First-principles data

Task: estimate the r2SCAN + spin-orbit coupling result for monoclinic trisilver phosphate (#15) (remark: The undoped crystal's own electrons and holes change the coefficient by 10 μV/K or more up to 10¹⁸ per cm³ at 600 K and up to 10¹⁹ at 900 K, and the second set's often at heavier doping and lower temperature too. Those values, of which some even have their sign reversed, hang on the gap, and on giving electrons and holes the same relaxation time. r2SCAN usually makes a gap too narrow. HSE06 gives these bands a gap of 1.76 eV).
Answer: Seebeck coefficient S (undoped, DOS scattering, 600 K) -654 μV/K and Seebeck coefficient S (undoped, DOS scattering, 900 K) -456 μV/K

Q: What does HSE06 + spin-orbit coupling give for electrons in the conduction band of cubic Sr₆Si₂NF (#225)?
A: The Seebeck coefficient at 900 K and a carrier concentration of 1e+18 cm⁻³ is 8 μV/K, the Seebeck coefficient at 900 K and a carrier concentration of 1e+19 cm⁻³ is -233 μV/K and the Seebeck coefficient at 900 K and a carrier concentration of 1e+20 cm⁻³ is -146 μV/K.

Q: What does r2SCAN+rVV10 give for triclinic P₂S₇ (#2) (remark: without LO-TO splitting)?
A: The highest-frequency Γ mode without LO–TO splitting is 708 cm-1.

Task: estimate the r²SCAN result for monoclinic AgSnVO₅ (#15) (remark: has imaginary modes; without LO-TO splitting).
Answer: highest-frequency Γ mode without LO–TO splitting 893 cm-1

Q: What does r²SCAN give for orthorhombic CaAlO(BO₃) (#37) (600 K)?
A: The phonon frequency below which 50% of the heat is carried is 66 cm-1 and the phonon frequency below which 90% of the heat is carried is 537 cm-1.

Q: What does r2SCAN+rVV10 and r2SCAN give for Sr9As4S15 (R3m)?
A: The centre of the most intense infrared absorption band is 202 cm-1, the infrared intensity IIR of the strongest IR-active phonon is 1683 km/mol, the total IR intensity is 8264 km/mol and the largest ωLO among the polar modes is 372 cm-1.

Task: estimate the HSE06 + spin-orbit coupling result for holes in Ag3O (P-31m).
Answer: Seebeck coefficient at 600 K and a carrier concentration of 1e+18 cm⁻³ -95 μV/K, Seebeck coefficient at 600 K and a carrier concentration of 1e+19 cm⁻³ -86 μV/K, Seebeck coefficient at 600 K and a carrier concentration of 1e+20 cm⁻³ 27 μV/K and Seebeck coefficient at 600 K and a carrier concentration of 1e+21 cm⁻³ 94 μV/K

Task: estimate the r2SCAN+rVV10 result for MnN2Se2 (C2/m).
Answer: percentage lattice strain Δa/a at 1% volume dilatation 0.09, percentage b-axis strain at 1% volumetric strain 0.11 and linear strain along c (%) per 1% increase in volume 0.77